| formula | system | method | remark | result |
|---|---|---|---|---|
| V_O with 2 added H near the a-Al2O3/a-InGaZnO4 interface | at a depth of 6.6 Å in amorphous InGaZnO4 from interface 2 | HSE06 | one site in one model; includes a wider rearrangement of the stack; not checked against measurements | Eb relative to 2 free H atoms (positive if bound), EF at the CBM of a-InGaZnO4 5.37 eV |
| V_O with 2 added H near the a-HfO2/a-In3GaZn2O8 interface | at a depth of 0.5 Å in amorphous In3GaZn2O8 from interface 1 | HISS | one site in one model; a lower structure may be missing; the passivant doesn't stay bonded at the defect; a nearby site is lower; a lower state of another sort isn't counted; includes a wider rearrangement of the stack; not checked against measurements | energy required to remove 2 H as free atoms, with EF at the VBM of amorphous In3GaZn2O8 9.84 eV; binding energy against dissociation into 2 free H atoms (positive = bound), at EF = EV + Eg/2 of amorphous In3GaZn2O8 6.65 eV |
| an O vacancy with added 2 H near the interface of amorphous HfO2 on amorphous InGa3Zn2O8 | 0.1 Å into the amorphous HfO2 from interface 2 | r2SCAN | one site in one model; the defect moves or rebonds away from this site; a lower structure may be missing; the passivant doesn't stay bonded at the defect; includes a wider rearrangement of the stack; not checked against measurements | energy required to remove 2 H as free atoms, with EF at the VBM of amorphous InGa3Zn2O8 8.25 eV; binding energy against dissociation into 2 free H atoms (positive = bound), at EF = EV + Eg/2 of amorphous InGa3Zn2O8 6.54 eV; Eb relative to 2 free H atoms (positive if bound), EF at the CBM of a-InGa3Zn2O8 4.84 eV |
| an O vacancy with added 2 H near the interface of amorphous Al2O3 on bixbyite In2O3(001) | 2.4 Å into the bixbyite In2O3 from interface 1 | HISS | one site in one model; the passivant doesn't stay bonded at the defect; a nearby site is lower; a lower state of another sort isn't counted; its depth differs with its charge; not checked against measurements | binding energy (positive if bound) relative to 2 free H atoms (Fermi level at the VBM of bixbyite In2O3) 10.55 eV; binding energy (positive if bound) relative to 2 free H atoms (Fermi level at mid-gap of bixbyite In2O3) 7.00 eV |
| Ga vacancy with added 2 H near the interface of amorphous SiO2 on amorphous InGaZnO4 (model 2) | at a depth of 2.4 Å in amorphous InGaZnO4 from interface 1 | HSE06 | one site in one model; includes a wider rearrangement of the stack; not checked against measurements | energy required to remove 2 H as free atoms, with EF at the VBM of amorphous InGaZnO4 10.44 eV |
| V_O with 2 added H near the a-HfO2/a-InGaZn4O7 interface | at a depth of 0.9 Å in amorphous InGaZn4O7 from interface 2 | HSE06 | one site in one model; a nearby site is lower; a lower state of another sort isn't counted; not checked against measurements | energy released on binding 2 free H atoms at constant charge +1 4.82 eV |
| an O vacancy with added 2 H near the interface of amorphous HfO2 on amorphous SiO2 | 0.3 Å into the amorphous HfO2 from interface 1 | HSE06 | one site in one model; a lower structure may be missing; not checked against measurements | energy released on binding 2 free H atoms at constant charge +2 4.50 eV; binding energy against dissociation into 2 free H atoms (positive = bound), at EF = EV + Eg/2 of amorphous HfO2 4.50 eV |
| V_O with 2 added H near the a-Al2O3/a-InGaZn4O7 interface | at a depth of 0.4 Å in amorphous Al2O3 from interface 2 | r2SCAN | one site in one model; includes a wider rearrangement of the stack; not checked against measurements | energy released on binding 2 free H atoms at constant charge 0 4.87 eV |
| V_O with 2 added H near the a-HfO2/a-In2O3 interface | at a depth of 0.6 Å in amorphous In2O3 from interface 1 | HISS | one site in one model; a lower structure may be missing; the passivant doesn't stay bonded at the defect; not checked against measurements | energy released on binding 2 free H atoms at constant charge +2 6.18 eV |
| V_O with 2 added H near the a-HfO2/a-InGaZnO4 interface | at a depth of 2.4 Å in amorphous InGaZnO4 from interface 1 | HSE06 | one site in one model; includes a wider rearrangement of the stack; a lower structure may be missing; the passivant doesn't stay bonded at the defect; not checked against measurements | energy required to remove 2 H as free atoms, with EF at the VBM of amorphous InGaZnO4 11.04 eV; binding energy against dissociation into 2 free H atoms (positive = bound), at EF = EV + Eg/2 of amorphous InGaZnO4 8.41 eV; Eb relative to 2 free H atoms (positive if bound), EF at the CBM of a-InGaZnO4 5.79 eV |
| an O vacancy with added 2 H near the interface of amorphous Al2O3 on amorphous InGa3Zn2O8 | 1.2 Å into the amorphous Al2O3 from interface 1 | r2SCAN | one site in one model; a nearby site is lower; a lower state of another sort isn't counted; includes a wider rearrangement of the stack; a lower structure may be missing; not checked against measurements | energy released on binding 2 free H atoms at constant charge +2 5.39 eV; Eb relative to 2 free H atoms (positive if bound), EF at the CBM of a-InGa3Zn2O8 5.39 eV |
| V_O with 2 added H near the a-Al2O3/a-In3GaZn2O8 interface | at a depth of 0.4 Å in amorphous Al2O3 from interface 1 | r2SCAN | one site in one model; a lower structure may be missing; not checked against measurements | energy released on binding 2 free H atoms at constant charge +2 4.37 eV |